Calculated properties

Compound & Space group & System & Functional & Remark & Result & experimental value \\
\hline
gallium(II) sulfide & P6_3mc, no. 186 & 2D form, 2 ML & r2SCAN+rVV10 & - & calculated smallest valence-to-conduction band gap at the same k-point 2.657 eV & bulk GaS (phase not stated): smallest direct gap 3.05 eV (single crystal, 77 K) \\
CdSnGe2O7 & C2, no. 5 & - & PBE & - & electron effective mass m* 0.23 mₑ & - \\
SiGe & Pmma, no. 51 & - & r2SCAN & doubtful: it includes the strain energy of another functional's geometry & formation enthalpy 0.0 eV atom⁻¹ & - \\
AlTaO4 & P2/c & neutral O vacancy (next to 1 Al and 2 Ta), 24-atom cell & HSE06@PBE & - & calculated largest spacing between adjacent energy levels near the Fermi level 3.192 eV; calculated HOMO-LUMO gap 1.960 eV & - \\
hafnium orthosilicate & Cmmm, no. 65 & neutral vacant oxygen site (VO) (next to 1 Si), 24-site supercell & HSE06@PBE & - & calculated largest spacing between adjacent energy levels near the Fermi level 2.468 eV; calculated HOMO-LUMO gap 1.692 eV & undoped HfSiO4 (amorphous): band gap 6.0 eV \\
PbSnSSe & R3m, no. 160 & (11-20) slab, 6.3 Å slab & HSE06@PBE & - & EA 3.8 eV & - \\
GeSi3 & P2/m, no. 10 & (100) slab, 6.4 Å slab, dangling bonds saturated with H & PET-OMAD-S (machine-learned potential) & - & E_surf with the bulk solid and H2 molecules as reference states 0.181 J/m² & - \\
LaAlH6 & R-3m, no. 166 & - & PET-OMAD-S (machine-learned potential) & - & formation enthalpy -0.2 eV atom⁻¹ & - \\